orthorhombic Ba4PCl5 (Immm) | PBEsol (remark: doubtful) | mean electron mass 0.52 m_e
monoclinic magnesium indium chloride MgIn2Cl4 (C2/m) | PET-OMat-S (machine-learned potential) | highest zone-centre vibration of the computed cell 274.4 cm⁻¹
Zr3TiN4O2 (Amm2) | LDA (remark: doubtful) | hole mass (harmonic mean over directions) 0.568 m_e
tetragonal Ru2LaGeSi (I4mm) | PET-OMat-S (machine-learned potential) | energy of formation -0.78 eV/atom
Ru3Ni (P-6m2) | PET-OMat-S (machine-learned potential) | energy of formation 0.07 eV/atom
orthorhombic ordered Rb0.5K0.25Na0.25AuSe0.5S0.5 (Imm2) | PBE0 | highest zone-centre vibration of the computed cell 329.0 cm⁻¹
hexagonal Hf2Ta2Al3 intermetallic (P6/mmm) | HSE06 | elastic constant C33 222.0 GPa | elastic constant C44 74.75 GPa | Poisson's ratio (Hill average) 0.239 | longitudinal speed of sound in a polycrystal 5.017 km/s | transverse speed of sound in a polycrystal 2.939 km/s | elastic Debye temperature 372.0 K
orthorhombic Ga2BaSeSTe2 (Ama2) | PBEsol (remark: doubtful) | static permittivity 12.0
rhombohedral Bi2S2Se (R-3m) | rev-vdW-DF2 | hole mass (harmonic mean over directions) 0.257 m_e | shear modulus (Hill average) 24.13 GPa | Young's modulus (Hill average) 60.17 GPa | elastic constant C11 89.14 GPa | elastic constant C12 26.64 GPa
cubic BaY3Pd intermetallic (Pm-3m) | PBEsol | density of states within about 0.2 eV of the Fermi level 1.446 states/eV per atom | shear modulus (Hill average) 20.63 GPa | Young's modulus (Hill average) 53.72 GPa | elastic constant C11 80.28 GPa | elastic constant C12 27.71 GPa | elastic constant C44 17.53 GPa
cubic magnesium zinc germanide MgZnGe (F-43m) | GAM | lowest optical phonon at the zone centre (negative if imaginary) 147.6 cm⁻¹
MgCu2SnOSe3 (Cm) | r²SCAN | energy of formation -0.75 eV/atom